First-principles data

AuCuSnTe3 (P21/m, monoclinic) by DFT (PBEsol) -> average nearest-neighbor distance at the 6-coordinate Au site 2.848 Å